Calculated properties

| crystal | functional | remark | result |
|---|---|---|---|
| interface between AuAl2 and Si(110) | r2SCAN with HSE06 band edges | this method failed its lab check | n-type Schottky barrier height 0.74 eV; p-type Schottky barrier height 0.38 eV |
| a-Si0.9Ta0.1O1.25N0.53 deposited on 4H-SiC | r2SCAN with hybrid band edges | a learned potential made the glass; this method failed a lab check: barrier for electrons | ΔE_c (barrier for electrons) 2.23 eV |
| MgRh on AlN(000-1) | r2SCAN with HSE06 band edges | this method failed its lab check | n-type Schottky barrier height 2.71 eV; p-type Schottky barrier height 2.89 eV |
| YPb3 on AlN(10-10) | r2SCAN with HSE06 band edges | this method failed its lab check | n-type Schottky barrier height 2.32 eV; p-type Schottky barrier height 3.29 eV |